Simulation summary

Formula  Symmetry  Case  Theory  Remark  Result
gaseous Sn(SiH3)  -  name: (silyl)tin  ωB97M-V//ωB97X-D3(BJ)  -  Sn 5p character of the orbital vacated on vertical ionization 92 %; H 1s character of the orbital vacated on vertical ionization 4 %; rms radius of the hole orbital for vertical ionization 1.9 angstrom
O-deficient, Sr-doped monoclinic HfO2 (P21/c), 3.12% of cation sites holding Sr and 1.56% of O sites empty for charge neutrality  -  clamped to the polar phase's (001) plane at -1% biaxial strain, in its own lowest orientation, one quasi-random Hf31SrO63 cell  r2SCAN+rVV10  -  density 10.164 g/cm3; effective polar phonon frequency ω_eff 350 cm^-1
amorphous In-Ga-Zn oxide (In:Ga:Zn = 2:1:1)  -  O atom (bonded to 3 In and 1 Zn at 1.92 to 2.56 Å), defect-free, quenched sample 2  HSE06 on r2SCAN geometries  such values missed their lab check; a learned potential made the glass  oxygen-17 quadrupolar coupling C_Q 3.92 MHz
c-[CH2CH2CH2CHCH] adsorbed on CoSi2(111) with Si termination  -  -  rev-vdW-DF2  this method missed its lab check on binding energies  harmonic ΔG_ads at 200 °C, 10 Pa 0.61 eV; harmonic ΔG_ads at 300 °C, 10 Pa 0.89 eV; harmonic ΔG_ads at 400 °C, 10 Pa 1.16 eV
gas-phase dissociative electron attachment e⁻ + Sr(C5Me5)2 → Sr(C5Me5) + C5Me5⁻  -  -  PBE0-D3(BJ)//ωB97X-D3(BJ)  not checked against measurements  thermochemical threshold at 0 K 2.06 eV
4-layer WSe2 with AbA CaC AcA CbC stacking  -  sites lettered from the bottom, anions in capitals  rev-vdW-DF2 with spin-orbit coupling  not checked against measurements  mean on-site electrostatic potential of layer 2 with respect to that of layer 1 (layers labeled from the bottom) 60.2 mV; mean on-site electrostatic potential of layer 3 with respect to that of layer 2 (layers labeled from the bottom) 0.0 mV; mean on-site electrostatic potential of layer 4 with respect to that of layer 3 (layers labeled from the bottom) -60.2 mV
Rh2Si  Pnma, orthorhombic  C_i center  LAK + defect scattering theory  not checked against measurements  orientationally averaged specific residual resistivity (dilute limit) 62.4 μΩ cm per at.%
PtSi (platinum silicide)  Pnma, orthorhombic  freestanding [100]-oriented nanowire, 0.64 nm in diameter,, 12 atoms per repeat, as Pt6Si6  PBEsol on rescaled r2SCAN geometries  partly reconstructed from the ideal cut  broadened density of states at the Fermi level (E_F in the band gap) 0.0061 states/(eV atom)
amorphous In-Ga-Zn oxide (In:Ga:Zn = 1:3:6)  -  O atom (bonded to 1 In, 1 Ga and 2 Zn; 3.43 Å from the defect) at interstitial H (charge -1; as a hydroxyl; nearest metals Zn at 2.4 Å, Zn at 2.4 Å, Zn at 2.6 Å, Zn at 2.7 Å and In at 2.7 Å)  r2SCAN  not checked against measurements; a learned potential made the glass; it may ionize in a larger cell; metals trap two of the electrons, and in HSE06 such forms are almost never as stable as charge +1; without the cell's charged background, about 0.2 eV higher per unit of positive charge; with the core hole its sign may differ  initial-state O 1s core-level binding energy shift relative to the O average in the defect-free film 0.51 eV; O 1s binding energy shift in the initial-state approximation, relative to the same atom without the defect -0.01 eV
YAuSn  P63mc, hexagonal  r2SCAN structure  r2SCAN + SOC  -  mean Fermi velocity v_F 5.29 ×10⁵ m/s
gas-phase dissociative ionization e⁻ + HfCpH3 → HfCpH2 + H⁺ + 2 e⁻  -  -  PBE0-D3(BJ)//ωB97X-D3(BJ)  not checked against measurements  thermochemical threshold at 0 K 16.86 eV
bond scission of adsorbed SiH2Cl2 that gives SiH2Cl* and Cl* on molybdenum (111)  -  -  harmonic transition-state theory on RPBE//rev-vdW-DF2  it probably has a faster way to split  decadic logarithm of the forward rate coefficient in s⁻¹ at 200 °C 11.6; decadic logarithm of the forward rate coefficient in s⁻¹ at 300 °C 11.8; decadic logarithm of the forward rate coefficient in s⁻¹ at 400 °C 11.9; log10 k_b (s⁻¹ per site, unit coverages) at 300 °C -5.8; log10 of the reactive sticking coefficient at 300 °C 0.0